First-principles data

compound, symmetry, method, remark, B/G ratio, speed of longitudinal sound waves [km s⁻¹], vt [km s⁻¹], Debye sound velocity vD [km s⁻¹], Debye temperature [K], theoretical minimum κL [W/(m·K)]
Mg2HfO4, Fd-3m, r²SCAN, -, 2.22, 6.44, 3.42, 3.82, 506, 1.5
Cu6OF11, P1, r²SCAN, -, 3.12, 5.33, 2.52, 2.84, 379, 1.2
Ba2AlRuO6, Fm-3m, r²SCAN, -, 1.69, 6.82, 3.92, 4.36, 562, 1.5
Ca6Cu3N5, P42mc, r²SCAN, -, 2.27, 5.94, 3.13, 3.50, 409, 1.0
SrCrF4, C2/c, r2SCAN+U, -, 2.54, 4.55, 2.31, 2.59, 315, 0.85
MoPd6Ag, P4/mmm, r²SCAN, "metallic, and in good metals electrons carry most of the heat", 2.67, 4.90, 2.45, 2.75, 331, 0.89
La2FeB10, Pbam, r²SCAN, "metallic, and in good metals electrons carry most of the heat", 1.15, 8.59, 5.45, 6.00, 815, 2.3
CsYP4O12, P21/c, r²SCAN, -, 1.61, 5.67, 3.30, 3.67, 457, 1.2
PuCu2, Imma, r²SCAN, "metallic, and in good metals electrons carry most of the heat", 2.83, 3.25, 1.59, 1.79, 204, 0.53
Pd6AuZn2, P42/mnm, r²SCAN, "metallic, and in good metals electrons carry most of the heat", 3.85, 4.34, 1.91, 2.15, 261, 0.75
YPd2Zn2, P21/m, r²SCAN, "metallic, and in good metals electrons carry most of the heat", 4.52, 3.87, 1.60, 1.81, 207, 0.58
BaY4In5, P4/mmm, r²SCAN, "metallic, and in good metals electrons carry most of the heat", 2.51, 3.54, 1.80, 2.02, 197, 0.43
C12H11CdCl2N5O3, P-1, r2SCAN+rVV10, -, 2.16, 3.64, 1.95, 2.17, 293, 0.86
Sr3Ga4Sn2, C2/m, r²SCAN, "metallic, and in good metals electrons carry most of the heat", 1.29, 4.20, 2.60, 2.86, 282, 0.57
C2HK5N4, P4/ncc, r2SCAN+rVV10, -, 2.10, 4.86, 2.62, 2.93, 331, 0.81
lanthanum fluoroselenide, P63/mmc, r²SCAN, -, 1.89, 4.85, 2.70, 3.01, 323, 0.74
Sr2CoGaO5, Cmc21, r2SCAN+U, -, 2.00, 5.70, 3.12, 3.48, 441, 1.2
KC2O2N5, P-1, r²SCAN, -, 2.16, 3.66, 1.96, 2.19, 277, 0.76
La3Zn2Ge4, C2/m, r²SCAN, "metallic, and in good metals electrons carry most of the heat", 1.67, 4.39, 2.54, 2.82, 295, 0.65
Y4GaGeTe2, P2/m, r2SCAN+rVV10, "metallic, and in good metals electrons carry most of the heat", 2.36, 4.18, 2.18, 2.44, 241, 0.52
Pd4Au4In, I4/mmm, r²SCAN, "metallic, and in good metals electrons carry most of the heat", 4.39, 3.75, 1.57, 1.77, 207, 0.59
CaCoTeO6, Cc, r2SCAN+U, -, 1.94, 6.38, 3.52, 3.93, 508, 1.4
BaGaN, C2/m, r²SCAN, "metallic, and in good metals electrons carry most of the heat", 1.61, 4.08, 2.38, 2.64, 274, 0.60
NdCu2In, Fm-3m, r²SCAN, "metallic, and in good metals electrons carry most of the heat", 2.54, 3.98, 2.02, 2.27, 252, 0.62